HSE06//r2SCAN+rVV10 predicts that the half-OH, half-H terminated Ge(100)-(2×1) surface (one of each per dimer, every OH on the same side of the row) with F in place of 1.6 OH per nm² (1.28 nm² slab cell) (remark: r2SCAN+rVV10 missed its lab check on level shifts) has a change in the vacuum level from the unmodified surface, with potentials aligned deep in the slab of 0.54 eV.